Simulation summary

## Si(100)-(2×1):H with one H per dimer atom, etch step (*Si)2(*SiH)Si(OH) + H2O(g) + NH3(g) → (*Si)(*SiH)Si(OH)2 + *SiH + NH3(g) (H2O breaking the Si-Si back bond, with NH3 as the proton's relay), periodic slab with a lateral area of 1.18 nm²
r²SCAN+rVV10 results
zero-point correction to the co-adsorption energy of both molecules before reaction: 0.16 eV
zero-point correction to the reaction energy (from the separated reactants to the separated products): 0.01 eV